[r2SCAN meta-GGA] cobalt monosilicide in Immm, applied [010]–[001] shear of +1.12%: density of states N(E) averaged over approximately E_F ± 0.2 eV = 0.513 states/eV per atom, average Fermi velocity = 3.119 10⁵ m/s, energy difference ΔE with respect to the unstrained lattice = 0.643 meV atom⁻¹, shear stress = 1.600 GPa
[optB88-vdW] Nb₂VRh in P4/mmm: density of states N(E) averaged over approximately E_F ± 0.2 eV = 0.880 states/eV per atom, average Fermi velocity = 2.808 10⁵ m/s
[mBEEF] MoCuFeAl in P4mm: density of states N(E) averaged over approximately E_F ± 0.2 eV = 0.566 states/eV per atom, average Fermi velocity = 3.532 10⁵ m/s
[GW (G0W0 from PBEsol)] B2 ruthenium monosilicide, applied [110]–[001] shear of +3.38%: density of states N(E) averaged over approximately E_F ± 0.2 eV = 0.131 states/eV per atom
[r2SCAN meta-GGA] eta-Ti₃N₂, at 5 GPa: density of states N(E) averaged over approximately E_F ± 0.2 eV = 0.395 states/eV per atom
[r2SCAN meta-GGA] Sc₃Ag₂Zn in P4/mmm: density of states N(E) averaged over approximately E_F ± 0.2 eV = 0.716 states/eV per atom, isotropic shear modulus μ (Hill approximation) = 39.42 GPa, E_Hill = 102.7 GPa, elastic constant C11 = 119.8 GPa, elastic constant C12 = 68.02 GPa, elastic constant C13 = 71.79 GPa
[r2SCAN meta-GGA] ZrMo₃CN₃ in P3m1, with the lattice vectors of TiMo₃CN₃: density of states N(E) averaged over approximately E_F ± 0.2 eV = 0.357 states/eV per atom
[HSE06 hybrid DFT] Pt₂InZn in Pmmm: density of states N(E) averaged over approximately E_F ± 0.2 eV = 0.189 states/eV per atom